Calculated properties

| Crystal | Space group | System | Functional | Remark | Result | measured |
|---|---|---|---|---|---|---|
| LaAg$_{2}$Al$_{2}$ (100) | P4/nmm | 8.8 Å thick film | r²SCAN | - | work function φ 3.83 eV | - |
| MgBeZn2O4 | I-42m | neutral Be-on-Mg antisite, 40-atom cell | HSE06 | - | calculated largest energy gap near the Fermi level 3.919 eV; calculated E$_{gap}$ (HOMO-LUMO) 3.919 eV | - |
| SrAg2Zn2 | P4/nmm | (100) surface, 4.5 Å film | r²SCAN | doubtful | N(E) within ~0.2 eV of E$_{F}$ 0.411 states/eV per atom | - |
| YSc$_{3}$Al$_{4}$N$_{8}$ | Cm | - | HSE06 | - | unit cell dimension a 9.729 angstrom; unit-cell edge length b 4.460 angstrom; length of lattice vector c 8.467 angstrom; β angle of the conventional unit cell 115.8 ° | - |
| O1-NiO2 | P-3m1 | Si substituting for O, 1 in 18 | HSE06+D3 | - | calculated largest energy gap near the Fermi level 1.790 eV; calculated E$_{gap}$ (HOMO-LUMO) 1.790 eV | - |
| Sr$_{6}$PtBi$_{2}$ | P$\bar{6}$2m | V$_{\mathrm{Sr}}^{0}$ (11-fold site), supercell size: 27 atoms | rMS-RPBEl | - | N(E) within ~0.4 eV of E$_{F}$ 0.617 states/eV per atom | - |
| orthorhombic-II hafnium oxide | - | Se$_{\mathrm{O}}$ (3-fold site), substituted fraction x = 1/16 | DD-PBE0 | - | calculated largest energy gap near the Fermi level 4.323 eV; calculated E$_{gap}$ (HOMO-LUMO) 4.323 eV | undoped HfO2 (phase not stated): band gap 5.68 eV (approximate value) |
| BaIrP (110) | Cmce | 9.1 Å thick film | HSE06 | doubtful | work function φ 2.89 eV | - |
| ilmenite-type zinc metastannate | - | Cr$_{\mathrm{Sn}}$, substituted fraction x = 1/8 | HSE06 | - | energy of substitution -0.40 eV | - |
| Ti2MoAl5 | P4/mmm | Hf substituting for Ti (site 2 of 2), 1 in 8 | GAM | - | energy of substitution 0.35 eV | - |
| Pb$_{2}$HgO$_{2}$Cl$_{2}$ (010) | C2/m | 9.7 Å thick film | SevenNet-l3i5 (machine-learned potential) | - | specific surface energy 0.25 J/m² | - |
| AlBN2 | R3m | - | HSE06 | - | calculated largest energy gap near the Fermi level 4.467 eV; calculated E$_{gap}$ (HOMO-LUMO) 4.467 eV | - |
| GaAl$_{3}$AsSb$_{3}$ | Amm2 | - | r²SCAN | - | unit cell dimension a 4.285 angstrom; unit-cell edge length b 8.560 angstrom; length of lattice vector c 12.09 angstrom | - |
| ZrTi$_{4}$Mn | C2/m | - | r²SCAN | - | calculated bandgap 0.00 eV | - |
| Al3GaSe3S2 | Cm | - | r²SCAN | - | N(E) within ~0.4 eV of E$_{F}$ 0.179 states/eV per atom | - |
| Pt$_{3}$CuAl$_{2}$ | P4/mmm | Cu$_{\mathrm{Al}}^{0}$, 24-atom cell, chemical potentials of the pure elements | PBEsol | - | defect formation enthalpy ΔH$_{f}$ 1.05 eV | - |